Computed values

According to RPBE, P substituting for Cu at the Σ5 (310)[001] symmetric tilt grain boundary in θ-CuAl2 (1.1 solute atoms per nm²) (remark: not checked against measurements; may include another fault beside the boundary) has a segregation energy at the most favorable site relative to the corresponding bulk CuAl2 site, negative if segregating of -0.41 eV.